Computed values

[r2SCAN meta-GGA] cubic Ni2MnMg3 (110) surface (space group Fd-3m, #227), slab: large: adsorption energy of COOH by r2SCAN = -2.49 eV, adsorption energy of HCOO by r2SCAN = -3.56 eV, adsorption energy of COOH less that of HCOO by r2SCAN = 1.069 eV
[r2SCAN meta-GGA] Ni (space group Fm-3m), (111) surface, slab: large: adsorption energy of COOH by r2SCAN = -1.24 eV, adsorption energy of HCOO by r2SCAN = -1.78 eV, adsorption energy of COOH less that of HCOO by r2SCAN = 0.53 eV
[r2SCAN meta-GGA] LaFe2Ge2 (space group I4/mmm), (001) surface: adsorption energy of COOH by r2SCAN = -1.48 eV, adsorption energy of HCOO by r2SCAN = -3.58 eV, adsorption energy of COOH less that of HCOO by r2SCAN = 2.095 eV
[r2SCAN meta-GGA] GdNi3AlB (space group P6/mmm), (11-22) surface: adsorption energy of COOH by r2SCAN = -2.27 eV, adsorption energy of HCOO by r2SCAN = -3.07 eV, adsorption energy of COOH less that of HCOO by r2SCAN = 0.801 eV
[r2SCAN meta-GGA] CrFe3B2 (space group Fmm2), (131) surface: adsorption energy of COOH by r2SCAN = -2.22 eV, adsorption energy of HCOO by r2SCAN = -2.93 eV, adsorption energy of COOH less that of HCOO by r2SCAN = 0.709 eV
[r2SCAN meta-GGA] rhombohedral SnAu2Ag3 (11-20) surface (space group R32, #155): adsorption energy of COOH by r2SCAN = -0.45 eV, adsorption energy of HCOO by r2SCAN = -1.08 eV, adsorption energy of COOH less that of HCOO by r2SCAN = 0.627 eV
[r2SCAN meta-GGA] La2Au6Sn (space group P-3m1), (10-10) surface: adsorption energy of COOH by r2SCAN = -1.16 eV, adsorption energy of HCOO by r2SCAN = -2.29 eV, adsorption energy of COOH less that of HCOO by r2SCAN = 1.131 eV
[r2SCAN meta-GGA] monoclinic SnAu4Ag (space group C2/m, #12): adsorption energy of COOH by r2SCAN = -0.33 eV, adsorption energy of HCOO by r2SCAN = -0.89 eV, adsorption energy of COOH less that of HCOO by r2SCAN = 0.563 eV